{"compound": "Si(111), with one H on each top Si atom", "system": "etch step (*Si)3Si• + CH3F(g) → (*Si)3SiF + CH3(g) (the dangling bond taking F from CH3F), 1.15 nm² cell", "method": "rev-vdW-DF2//r²SCAN+rVV10", "remark": "not checked against measurements", "adsorption energy before reaction (negative if bound) [eV]": -0.15, "reaction energy (from the separated reactants to the separated products) [eV]": -0.78, "reaction energy (from the separated reactants to the adsorbed products, before desorption) [eV]": -0.89, "desorption energy of the gaseous product [eV]": 0.12}
{"compound": "amorphous SiO2 with 1.4 × 10¹⁴ free OH groups/cm²", "system": "etch step (*O)3Si(OH) + HF(g) → (*O)2SiF(OH) + *OH (HF breaking the Si-O back bond), at the Si that starts bonded to O at 1.62, O at 1.63, O at 1.65 and O at 1.66 Å, whose 1.66 Å bond breaks, 1.45 nm² cell", "method": "rev-vdW-DF2//r²SCAN+rVV10", "remark": "not checked against measurements; one patch of a glass that a learned potential made; one site of one small amorphous model; the surface is metastable, as it has a lower form", "adsorption energy before reaction (negative if bound) [eV]": -0.37, "reaction energy (from the separated reactants to the product) [eV]": -1.68, "reaction energy (from the separated reactants to the product, at the best site found) [eV]": -1.77}